Simulation summary

Formula & Space group & System & Theory & Remark & top zone-centre optical mode [cm⁻¹] \\
\hline
Al2SiS & I-42d & - & PBEsol & without LO-TO splitting & 466 \\
Mg$_3$Y$_6$Al$_2$In intermetallic & Immm & +1.5% [010]/[001] shear strain & PET-OMAD-S (machine-learned potential) & without LO-TO splitting & 247 \\